- CuFe6Ga2Ge2Te6 (P-3m1): r2SCAN (remark: the magnetic order is undecided) net magnetic moment 0.87 μB per atom
- TcAlGe (P4/mmm): r2SCAN net magnetic moment 0.00 μB per atom
- ZnMo3Te4 (P1): r2SCANh net magnetic moment 0.00 μB per atom
- Na2CaTa2Nb2O8 (Amm2): HSE06 net magnetic moment 0.00 μB per atom
- Ba3WC3 (P63): r2SCAN (remark: the magnetic order is undecided) net magnetic moment 0.00 μB per atom
- NaSc2S3 (P-3m1): r2SCAN+rVV10 net magnetic moment 0.00 μB per atom
- Nd2Cu2O5 (Pbam): r2SCAN+U (remark: 4f moments left out) net magnetic moment 0.00 μB per atom
- La6OsTe2 (P-62m): r2SCAN+rVV10 net magnetic moment 0.01 μB per atom
- Cs2SrSiS4 (I-42m): r2SCAN net magnetic moment 0.00 μB per atom
- Y3CNS (P3m1): HSEsol net magnetic moment 0.00 μB per atom
- AgBiTi2O6 (R3): optB86b-vdW net magnetic moment 0.00 μB per atom
- HfSnO4 (Pmmm): r2SCAN net magnetic moment 0.00 μB per atom